{"formula": "Nb3MoCo3Al", "sg": "P-6m2", "xc": "PET-OMat-S (machine-learned potential)", "remark": "without LO-TO splitting", "highest-frequency Γ mode without LO–TO splitting [cm^-1]": 334}
{"formula": "ordered Hf₀.₇₅Ti₀.₂₅O₂", "sg": "R3̄m", "case": "16 GPa", "xc": "PBEsol", "cell volume per atom [Å^3/atom]": 10}